Computed values

trigonal Cd3HgTe4 (space group P3m1), (11-20) facet, 4.6 Å slab | DFT (LDA) | electron affinity χ 3.4 eV
orthorhombic Mg2ZnS2Se (space group Cmc21), (100) facet, 11.9 Å slab | DFT (r2SCAN) | electron affinity χ 2.8 eV
rhombohedral Pb2SeTe (space group R3m), (11-20) facet, 6.5 Å slab | DFT (r2SCAN) | electron affinity χ 3.6 eV
rhombohedral Cd2Hg2STe3 (space group R3m), (11-20) facet, 9.0 Å slab | HSEsol | electron affinity χ 4.1 eV
orthorhombic K2PdS2 (space group Cmc21), (010) facet, 22.9 Å slab | AM05 | electron affinity χ 2.6 eV
BaOsF6 (space group R-3), (11-20) surface, 7.5 Å film | hybrid DFT (HSE06) | electron affinity χ 4.4 eV
cubic Ba2PoMnO6 (space group Fm-3m), (110) facet, 11.6 Å slab | DFT-PBEsol (remark: not the ground state) | electron affinity χ 3.9 eV
trigonal HgSbP (space group P3m1), (11-20) facet, 5.8 Å slab | EV93 | electron affinity χ 3.3 eV
MgMn2Cl6 (space group C2/m), sheet, 1 layer | r²SCAN+rVV10 (remark: not the ground state) | electron affinity χ 3.9 eV
kermesite (Sb2OS2) (space group P-1), sheet, 2 layers | HSE06+D3(BJ) | electron affinity χ 3.4 eV
romarchite (SnO), 2D slab, 1-layer | DFT (r2SCAN) | electron affinity χ 2.4 eV; vs experiment: SnO (P4/nmm): electron affinity 3.8 eV (printed film about 4 nm thick, UPS)
Cs4ZnAs2 (space group R-3m), (11-20) surface, 9.2 Å film | hybrid DFT (HSE06) | electron affinity χ 1.9 eV